Simulation summary

Crystal  Space group  System  Method  Remark  Surface energy γ [J/m2]  measured
Al3Ir(001) surface  Cmcm  16.9 Å film  MS-B86bl  doubtful: it includes the strain energy of another functional's geometry  1.92  -
orthorhombic IrV(100) surface  -  11.5 Å film  DFT-PBEsol  -  3.54  -
Ag2Mg6Rh(0001) surface  P-3m1  8.7 Å film  DFT-HSE06  doubtful: it includes the strain energy of another functional's geometry  0.90  -
Ta2NbP  Cmcm  (010) surface, 9.6 Å film  PET-OMAD-S (machine-learned potential)  -  2.49  -
Co3PdNi  Cmcm  (001) surface, 8.1 Å film  DFT-PBEsol  -  2.14  -
NiSSe(001) surface  P2_13  8.5 Å film  DFT-PBEsol  -  0.39  -
Pd6SiZn(100) surface  I4/mmm  10.1 Å film  DFT-r2SCAN  -  1.42  -
Cd3HgSe4(110) surface  Pmc2_1  11.3 Å film  DFT-HSE06  -  0.23  -
As3SnZn2(010) surface  Cc  18.3 Å film  PET-MAD-S 1.6 (machine-learned potential)  -  0.69  -
InSnSb  R3m  (11-20) surface, 8.5 Å film  mBEEF  doubtful: it includes the strain energy of another functional's geometry  0.35  -
N3YZr2(001) surface  I4/mmm  20.9 Å film  SevenNet-l3i5 (machine-learned potential)  -  1.27  -
Co4Hf5Pd(101) surface  P4/mmm  9.2 Å film  r2SCAN+rVV10  doubtful: it includes the strain energy of another functional's geometry  2.74  -
CaLa2Pd2(101) surface  P4/mbm  12.7 Å film  PET-OMAD-S (machine-learned potential)  -  0.92  -
CuInMgPt(110) surface  F-43m  11.2 Å film  HSEsol  doubtful: it includes the strain energy of another functional's geometry  1.17  -
AgLaSb2(100) surface  P4/nmm  8.8 Å film  WC  doubtful: it includes the strain energy of another functional's geometry  0.95  -
Rh2SrZn2(100) surface  I4/mmm  10.6 Å film  DFT-PBEsol  -  1.29  -
BC2CsF8(010) surface  P2_1/m  3.8 Å film  DFT-r2SCAN  -  0.11  -
Hf4Rh3Ru(100) surface  I4/mmm  9.0 Å film  PET-MAD-S 1.6 (machine-learned potential)  -  1.85  -
FO7Ta3(010) surface  Cmmm  5.3 Å film  SevenNet-l3i5+D3(BJ) (machine-learned potential)  -  1.56  -
Ni4Pd2Pt(11-20) surface  R3m  4.0 Å film  EAM (force field)  -  2.09  -
CoMo3Ni2Si3(100) surface  Imm2  5.5 Å film  DFT-PBEsol  -  2.15  -
CsLiMgS2(100) surface  I-4m2  8.3 Å film  PET-OMAD-S (machine-learned potential)  -  0.47  -
InP(001) surface  P4_2/mnm  14.6 Å film  Vashishta (force field)  -  0.54  InP (F-43m): surface energy = 0.86 J/m² ((110) face, fracture surface energy)
SiZr2(10-10) surface  P-62m  12.7 Å film  r2SCAN+SOC  doubtful: it includes the strain energy of another functional's geometry  2.04  -
Y2Au2Bi  P4/mbm  (100) surface, 7.9 Å film  rev-vdW-DF2  doubtful: it includes the strain energy of another functional's geometry  1.17  -
SSe2Sr3(010) surface  Immm  6.1 Å film  WC  -  0.44  -
CoFe2Ni(11-20) surface  R3m  3.7 Å film  DFT-r2SCAN  -  2.35  -
Y3NiAl3Ge2  P-62m  (10-10) surface, 17.9 Å film  GAM  -  1.31  -
Heusler InPt2Sc(110) surface  -  9.2 Å film  PET-MAD-S 1.6 (machine-learned potential)  -  1.04  -
BaPtTeO6  P312  (11-20) surface, 7.9 Å film  DFT-PBEsol  doubtful: the cells may differ in a second way, such as a distortion that only some of them made, so their differences needn't come from the stated change  1.36  -
Cl4IRb5(100) surface  C2/m  6.8 Å film  vdW-DF2  -  0.39  -
LaMg2Zn4(100) surface  I4/mmm  3.5 Å film  DFT-PBEsol  -  1.17  -